{"compound": "Al2SbAs", "space_group": "No. 122", "method": "r²SCAN and r²SCAN+rVV10", "maximum Pockels coefficient r_max [pm/V]": 1.45, "(n³r)_max [pm/V]": 41.4, "largest electro-optic n³r normalised to the permittivity along the field [pm/V]": 3.75}
{"compound": "MgInGaTe4", "space_group": "No. 82", "method": "r²SCAN and r²SCAN+rVV10", "maximum Pockels coefficient r_max [pm/V]": 6.26, "(n³r)_max [pm/V]": 135, "largest electro-optic n³r normalised to the permittivity along the field [pm/V]": 13.0}
{"compound": "Lu3Y5O12", "space_group": "No. 1", "method": "r2SCAN", "maximum Pockels coefficient r_max [pm/V]": 0.21, "(n³r)_max [pm/V]": 1.58, "largest electro-optic n³r normalised to the permittivity along the field [pm/V]": 0.12}
{"compound": "BaPdTeO6", "space_group": "No. 149", "method": "r2SCAN", "maximum Pockels coefficient r_max [pm/V]": 1.23, "(n³r)_max [pm/V]": 13.1, "largest electro-optic n³r normalised to the permittivity along the field [pm/V]": 1.15}
{"compound": "BaAg2SiSe2S2", "space_group": "No. 5", "method": "r²SCAN and r²SCAN+rVV10", "maximum Pockels coefficient r_max [pm/V]": 3.03, "(n³r)_max [pm/V]": 45.0, "largest electro-optic n³r normalised to the permittivity along the field [pm/V]": 4.11}
{"compound": "K2CdPb", "space_group": "No. 63", "method": "r2SCAN", "maximum Pockels coefficient r_max [pm/V]": 0.00, "(n³r)_max [pm/V]": 0.00, "largest electro-optic n³r normalised to the permittivity along the field [pm/V]": 0.00}
{"compound": "Mg3CrN4", "space_group": "No. 31", "method": "r2SCAN", "maximum Pockels coefficient r_max [pm/V]": 0.76, "(n³r)_max [pm/V]": 9.07, "largest electro-optic n³r normalised to the permittivity along the field [pm/V]": 0.85}
{"compound": "Al2CS", "space_group": "I-42d", "method": "r2SCAN", "maximum Pockels coefficient r_max [pm/V]": 0.85, "(n³r)_max [pm/V]": 12.5, "largest electro-optic n³r normalised to the permittivity along the field [pm/V]": 1.30}
{"compound": "Mg2GaVO6", "space_group": "R3", "method": "r2SCAN", "maximum Pockels coefficient r_max [pm/V]": 25.0, "(n³r)_max [pm/V]": 241, "largest electro-optic n³r normalised to the permittivity along the field [pm/V]": 9.08}
{"compound": "Zn2AuGaTe4", "space_group": "No. 121", "method": "r²SCAN and r²SCAN+rVV10", "maximum Pockels coefficient r_max [pm/V]": 6.58, "(n³r)_max [pm/V]": 220, "largest electro-optic n³r normalised to the permittivity along the field [pm/V]": 17.0}
{"compound": "CaMgNiH4", "space_group": "No. 198", "method": "r2SCAN", "maximum Pockels coefficient r_max [pm/V]": 7.38, "(n³r)_max [pm/V]": 122, "largest electro-optic n³r normalised to the permittivity along the field [pm/V]": 5.20, "index of refraction": 2.546}
{"compound": "Ba3SrMg2Te2O12", "space_group": "No. 160", "method": "r2SCAN", "maximum Pockels coefficient r_max [pm/V]": 0.59, "(n³r)_max [pm/V]": 4.13, "largest electro-optic n³r normalised to the permittivity along the field [pm/V]": 0.26}
{"compound": "Ba3Pb2(BO3)3Cl", "space_group": "No. 20", "method": "r2SCAN", "maximum Pockels coefficient r_max [pm/V]": 0.96, "(n³r)_max [pm/V]": 6.44, "largest electro-optic n³r normalised to the permittivity along the field [pm/V]": 0.33}
{"compound": "CdZn4Se5", "space_group": "No. 160", "method": "r2SCAN", "maximum Pockels coefficient r_max [pm/V]": 3.44, "(n³r)_max [pm/V]": 57.6, "largest electro-optic n³r normalised to the permittivity along the field [pm/V]": 5.98}
{"compound": "WMo3Se8", "space_group": "No. 187", "method": "r²SCAN and r²SCAN+rVV10", "maximum Pockels coefficient r_max [pm/V]": 0.09, "(n³r)_max [pm/V]": 5.46, "largest electro-optic n³r normalised to the permittivity along the field [pm/V]": 0.35}
{"compound": "Mg2Si5N8", "space_group": "No. 9", "method": "r2SCAN", "maximum Pockels coefficient r_max [pm/V]": 0.45, "(n³r)_max [pm/V]": 3.51, "largest electro-optic n³r normalised to the permittivity along the field [pm/V]": 0.30}
{"compound": "MgCdGe2As4", "space_group": "No. 82", "method": "r²SCAN and r²SCAN+rVV10", "maximum Pockels coefficient r_max [pm/V]": 5.19, "(n³r)_max [pm/V]": 207, "largest electro-optic n³r normalised to the permittivity along the field [pm/V]": 15.0}
{"compound": "Cd3BeTe4", "space_group": "No. 121", "method": "r²SCAN and r²SCAN+rVV10", "maximum Pockels coefficient r_max [pm/V]": 4.71, "(n³r)_max [pm/V]": 95.5, "largest electro-optic n³r normalised to the permittivity along the field [pm/V]": 9.27}
{"compound": "ZnGa2Te3Se", "space_group": "P1", "method": "r²SCAN and r²SCAN+rVV10", "maximum Pockels coefficient r_max [pm/V]": 6.42, "(n³r)_max [pm/V]": 164, "largest electro-optic n³r normalised to the permittivity along the field [pm/V]": 14.4}
{"compound": "RbB5O6(OH)4·2H2O", "space_group": "No. 41", "method": "r²SCAN and r²SCAN+rVV10", "maximum Pockels coefficient r_max [pm/V]": 1.04, "(n³r)_max [pm/V]": 3.13, "largest electro-optic n³r normalised to the permittivity along the field [pm/V]": 0.69}
{"compound": "MgZn3Te4", "space_group": "No. 121", "method": "r²SCAN and r²SCAN+rVV10", "maximum Pockels coefficient r_max [pm/V]": 3.65, "(n³r)_max [pm/V]": 67.6, "largest electro-optic n³r normalised to the permittivity along the field [pm/V]": 7.12}
{"compound": "Sr2CuO2Cl", "space_group": "R-3m", "method": "r2SCAN", "maximum Pockels coefficient r_max [pm/V]": 0.00, "(n³r)_max [pm/V]": 0.00, "largest electro-optic n³r normalised to the permittivity along the field [pm/V]": 0.00}
{"compound": "BeSiAsP", "space_group": "No. 24", "method": "r2SCAN", "maximum Pockels coefficient r_max [pm/V]": 0.96, "(n³r)_max [pm/V]": 26.7, "largest electro-optic n³r normalised to the permittivity along the field [pm/V]": 2.60}
{"compound": "Bi2CrO6", "space_group": "Aea2", "method": "r2SCAN", "maximum Pockels coefficient r_max [pm/V]": 19.1, "(n³r)_max [pm/V]": 295, "largest electro-optic n³r normalised to the permittivity along the field [pm/V]": 3.49}